DFT results

Q: What does PET-OMat-S (machine-learned potential) give for Ni3InAl2 [P4/mmm]?
A: The frequency of the lowest Γ-point optical mode (negative values denote imaginary frequencies) is 97.81 cm-1.

Q: What does DFT-r2SCAN give for tin replacing sulfur in Cu3AsS4 [I-42m] (1 out of 16)?
A: The lattice constant a is 5.297 Å, the lattice constant c is 10.62 Å, the mean distance between the dopant and its 4 nearest neighbours is 2.638 Å and the per-atom volume change ΔV/V0 is 2.727 %.

Task: estimate the BLYP result for ZrTa5Mo6(001) surface [Immm] (13.6 Å thick).
Answer: DOS near EF (about ±0.2 eV) 0.923 states/eV per atom

Q: What does SevenNet-0 (machine-learned potential) give for Ag3Al5 [P3m1]?
A: The c44 is 22.75 GPa and the Voigt-Reuss-Hill Poisson ratio ν_VRH is 0.402.

Q: What does DFT-HSE06 give for MnAsSe(001) surface [P21/c] (5.3 Å thick)?
A: The net spin moment is 1.07 Bohr magnetons per atom.

Q: What does DFT-r2SCAN give for a (110) film of Ti3WIr2 (about 9 Å thick ({110} on the underlying cubic axes), with Ni for the outermost Ir)?
A: The DOS near EF (about ±0.2 eV) is 0.910 states/eV per atom.

Q: What does DFT-PBEsol give for Pt6TeSe5 [R32]?
A: The DOS near EF (about ±0.4 eV) is 0.551 states/eV per atom.

Q: What does r²SCAN+D3(BJ)-ATM give for a neutral missing oxygen atom in a sheet of ZrP2O6F2 (supercell of 33 atoms)?
A: The calculated widest band gap in the vicinity of the Fermi level is 4.093 eV and the calculated electronic gap between occupied and empty levels is 4.093 eV.